Within HSEsol, the V-Mo-Au compound V2MoAu [P4/mmm] (on the lattice of Ti2MoAu) (remark: without LO-TO splitting) is found to have a highest-frequency Γ mode without LO–TO splitting of 269 cm⁻¹. AlBiInP [P-4m2] was studied in GGA-PBEsol, where its stiffness matrix element C44 equals 28.05 GPa, its ν_H equals 0.313, its v_L (polycrystal) equals 3.848 km s⁻¹, its polycrystalline transverse sound velocity equals 2.006 km s⁻¹ and its θ_D from elastic constants equals 219.5 K.